DFT results

At the HSE06 (partly with r2SCAN force constants) + T-matrix and Boltzmann transport level, Ca at the C position (Ca_C) in 4H-SiC (4H polytype, hexagonal (h) C site, charge +3, 1 unpaired electron, Ca relaxed off the site, no free-carrier scattering, 1e20 defects/cm³, averaged over directions) (remark: the same calculation in r2SCAN missed its lab check on dopants that give free carriers; the defect's scattering is probably a little low; leaves out scattering by the defect's spin or reorientation; may not be converged in the phonon mesh; rough, as its electronic state depends on the k-points) shows a drop in κ_lat at T = 300 K of 74 % and a thermal resistivity increment ΔW (300 K) of 6.0 m K/kW.